Computed values

formula; system; method; result
the transition state of the gas-phase protolysis NbCl4I + HI → NbCl3I2 + HCl; singlet path; ωB97X-D3(BJ); "Nb-Cl distance (breaking bond) 2.54 Å; breaking-bond Nb-Cl MBO 0.69; H-I distance (breaking bond) 1.81 Å; breaking-bond H-I MBO 0.56; forming Nb–I bond length 2.95 Å; Mayer's bond order for the nascent niobium-iodine bond 0.65"
gas-phase adduct of Nb(CH3)3Cl2 with N2H4 preceding protonolysis to Nb(NH2NH)(CH3)3Cl and HCl; multiplicity: singlet; ωB97X-D3(BJ); "length of the Nb–Cl bond that is cleaved in the reaction 2.47 Å; bond order (Mayer) of the Nb–Cl bond broken on going from reactants to products 0.84; length of the H–N bond that is cleaved in the reaction 1.01 Å; bond order (Mayer) of the H–N bond broken on going from reactants to products 0.93; Nb–N distance (bond formed in the reaction) 2.30 Å; Mayer bond order of the Nb–N bond formed in the reaction 0.73"